DFT results

compound, space group, system, theory, remark, result
1T-vanadium(IV) sulfide, -, "Sn-on-vanadium substitution (Sn_V), 1 in 9", HSE06+D3(BJ), doubtful, total spin magnetic moment of the cell 8 μB
intermetallic CuCo3Al2, P4/mmm, -, PET-OMat-S (machine-learned potential), -, elastic constant C44 138.2 GPa; ν_VRH 0.271; aggregate compressional wave velocity V_P 6.458 km s⁻¹; polycrystalline transverse sound velocity 3.622 km s⁻¹; Debye temperature Θ_D from the average sound velocity 532.0 K
W3GeSi5, I4mm, "(110) surface, 6.8 Å film", optB88-vdW, -, work function 4.6 eV
niobium rhodium sulfide Nb2RhS6, -, "neutral missing Rh atom (V_Rh) in a sheet, 45-atom cell", LDA, -, work function 6.2 eV
(100)-oriented Cd2Zn3S4Se surface, Imm2, 7.9 Å film, r²SCAN, -, ionization potential (IP) 6.1 eV
intermetallic NbRu2Al, Fm-3m, "Pb-on-Nb substitution (Pb_Nb), 1 in 8", r²SCAN, -, substitutional energy 3.0 eV
gold tin antimonide Au2SnSb, R3m, -, MACE-MPA-0 (machine-learned potential), -, enthalpy of formation -0.1 eV/atom
intermetallic Nb2PtGa3, P6_3/mmc, "neutral missing Nb atom (V_Nb), 36-atom cell", r²SCAN, -, density of electronic states g(E) within roughly 0.4 eV on either side of the Fermi level 0.407 states/eV per atom
BaScP, P4/nmm, "(100) surface, 10.5 Å film", r2SCAN+SOC, -, work function 2.9 eV
Ge3O4, -, "(010) film, about 12 Å thick, with S for the outermost O", GGA-PBEsol, -, average nearest-neighbor distance ⟨d_NN⟩ 1.976 angstrom; thickness d from the bottommost to the topmost atom 12.37 angstrom; distance from a substituent to the closest unsubstituted atom of the slab 2.323 angstrom
Be2Sn2PAs3, C2, -, GGA-PBEsol, -, calculated band gap E_g 0.6 eV
tantalum germanide TaGe, P2_13, -, GGA-PBEsol, -, average volume per atom 16 A^3/atom